Computed values

As measured, InSe (phase not stated) has an electron mass of 0.143 m_e. We ran r²SCAN+D3(BJ)-ATM on beta-InSe [P63/mmc] and found that its electron band mass is 0.12 m0.
We ran PBE+D3(BJ) on a sheet of rhombohedral Bi2Se3 [R-3m] (2 layers) and found that its mean NN distance is 2.902 Å, its thickness between the outermost atoms is 16.56 Å and its average interlayer spacing is 9.530 Å.
We ran PBE+D3(BJ) on a neutral Bi-on-Sb antisite (site 3 of 3) in BiSbTe3 [P1] (30-atom cell, from the pure elements) and found that its E_form is -0.26 eV.
We ran PET-MAD-S 1.6 (machine-learned potential) on a (100)-oriented ordered ZrSi0.5Ge0.5 surface [Pmn2_1, No. 31] (7.6 Å film) and found that its surface energy per unit area is 1.78 J/m².
We ran r2SCAN on a V(P)[0] center in As2Mg4P2Pb [P4/mmm, No. 123] (36-atom cell) (remark: doubtful: the cells may differ in a second way, such as a distortion that only some of them made, so their differences needn't come from the stated change) and found that its electronic DOS in a window of about ±0.4 eV centered on the Fermi energy is 0.232 states/eV per atom.
We ran PBEsol on RbBSe3 [P21/c] and found that its electron band mass is 0.89 m0.
We ran PBE on a (0001)-oriented 4H-Ag surface [P6_3/mmc, No. 194] (11.7 Å film) and found that its electronic DOS in a window of about ±0.2 eV centered on the Fermi energy is 0.285 states/eV per atom.
When the (11-20) surface of Mg2SSe [P3m1] (10.4 Å film) is calculated with PW91, the calculated direct band gap is 3.019 eV.